Calculated properties

* Na2HgSnCl6 in R3: PET-MAD-S 1.6 (machine-learned potential) incompressibility 27 GPa
* Sr2FeH6 in Fm-3m: PET-OMAD-S (machine-learned potential) isotropic shear modulus μ (Hill approximation) 31.24 GPa, modulus of elasticity (Hill average) 77.37 GPa, elastic tensor component C11 99.11 GPa, elastic tensor component C12 24.40 GPa, elastic tensor component C44 27.72 GPa, Hill-averaged Poisson ratio 0.238
* BaZrAsPO8 in Cm, under biaxial strain of -0.8% in the (001) plane: HSE06+BSE EB of the lowest-lying direct exciton 1.212 eV, photon energy of the first optically allowed exciton resonance 4.824 eV, refractive index at 589 nm including excitonic effects 1.843
* Ga3AlSeTe3S2 in Cm: GGA-PBEsol formation energy -0.45 eV atom⁻¹
* TiZr2Si2 in P4/mbm: DFT-LDA N(E) within ~0.2 eV of EF 0.979 states/eV per atom
* VMo in P4/nmm: MACE-MPA-0 (machine-learned potential) elastic tensor component C44 46.68 GPa, Hill-averaged Poisson ratio 0.375, longitudinal sound velocity vl (polycrystalline) 6.504 km s⁻¹, S-wave velocity of the polycrystalline material 2.910 km s⁻¹, Debye temperature from elastic wave velocities 399.1 K
* LiYCl4 in C2/m, +2% [010] uniaxial strain, lateral dimensions fixed: rVV10 lowest ω_opt(Γ) (< 0 if imaginary) 66.26 cm⁻¹
* Li2NbPO6 in R-3: SevenNet-0 (machine-learned potential) mean atomic volume 9.2 Å³/atom